Calculated properties

compound & symmetry & theory & formation energy from the elements [eV per atom] \\
\hline
Ca$_3$BiP & Pnma & r²SCAN+rVV10 & -1.22 \\